First-principles data

With GGA-PBEsol, we obtain for KZr4N5 (R-3m) a theoretical density of 6.03 g cm⁻³, a ΔE vs. competing phases of -8 meV/atom and a density of states at the Fermi level of 0.17 per eV per atom.
With r2SCAN meta-GGA, we obtain for tetragonal AgZn6Al17O32 (#111) a theoretical density of 4.58 g cm⁻³, a ΔE vs. competing phases of 30 meV/atom and a cohesive energy of the solid of 5.81 eV/atom.
With r2SCAN meta-GGA, we obtain for monoclinic BaIr2O6 (#11) a theoretical density of 7.88 g cm⁻³, a cohesive energy of the solid of 5.06 eV/atom and a density of states at the Fermi level of 0.304 per eV per atom.
With rev-vdW-DF2, we obtain for tetragonal CsAgS (#129) a theoretical density of 5.54 g cm⁻³ and a ΔE vs. competing phases of 74 meV/atom.
Calculations on orthorhombic BePtBr6 (#20) with r2SCAN meta-GGA yield a theoretical density of 4.17 g cm⁻³, a ΔE vs. competing phases of 29 meV/atom and a cohesive energy of the solid of 2.80 eV/atom.
With r2SCAN+rVV10, we obtain for tetragonal La6Co11Ga3 (#121) a theoretical density of 7.52 g cm⁻³, a ΔE vs. competing phases of 39 meV/atom, a cohesive energy of the solid of 4.66 eV/atom and a density of states at the Fermi level of 0.82 per eV per atom.
Calculations on orthorhombic Zr5Si4 (#62) with r2SCAN meta-GGA yield a theoretical density of 5.66 g cm⁻³, a ΔE vs. competing phases of 8 meV/atom, a cohesive energy of the solid of 6.18 eV/atom and a density of states at the Fermi level of 0.43 per eV per atom. Measurements on Zr5Si4 (P41212) find a density of 5.682 g/cm³ (X-ray).
Calculations on orthorhombic Bi2ZnV2O9 (#36) with r2SCAN+rVV10 yield a theoretical density of 6.85 g cm⁻³, a ΔE vs. competing phases of 141 meV/atom and a cohesive energy of the solid of 4.98 eV/atom.
Calculations on tetragonal CsCdSb (#129) with r2SCAN+rVV10 yield a theoretical density of 5.67 g cm⁻³, a ΔE vs. competing phases of -83 meV/atom, a cohesive energy of the solid of 2.17 eV/atom and a density of states at the Fermi level of 0.09 per eV per atom.
With r2SCAN+rVV10, we obtain for orthorhombic IrSnAs (#31) a theoretical density of 11.15 g cm⁻³, a ΔE vs. competing phases of 76 meV/atom and a cohesive energy of the solid of 5.07 eV/atom.
With r2SCAN meta-GGA, we obtain for monoclinic Al3RuO6 (#5) a theoretical density of 5.13 g cm⁻³, a ΔE vs. competing phases of 66 meV/atom and a cohesive energy of the solid of 6.10 eV/atom.
Calculations on tetragonal Rb3Ca2Cl7 (#139) with r2SCAN+rVV10 yield a theoretical density of 2.57 g cm⁻³, a ΔE vs. competing phases of 21 meV/atom and a cohesive energy of the solid of 3.91 eV/atom.
With r2SCAN meta-GGA, we obtain for Hg3Tl (Cmcm) a theoretical density of 11.94 g cm⁻³, a ΔE vs. competing phases of 43 meV/atom, a cohesive energy of the solid of 0.86 eV/atom and a density of states at the Fermi level of 0.36 per eV per atom.
With r2SCAN+rVV10, we obtain for monoclinic Tl3In3Al2S8 (#9) a theoretical density of 5.08 g cm⁻³, a ΔE vs. competing phases of 44 meV/atom and a cohesive energy of the solid of 3.78 eV/atom.
Calculations on GaAlO2 (Pna21) with r2SCAN meta-GGA yield a theoretical density of 3.76 g cm⁻³, a ΔE vs. competing phases of 221 meV/atom and a cohesive energy of the solid of 5.32 eV/atom.
With r2SCAN+rVV10, we obtain for trigonal Li2TlMgSbSe4 (#156) a theoretical density of 5.03 g cm⁻³ and a cohesive energy of the solid of 3.27 eV/atom.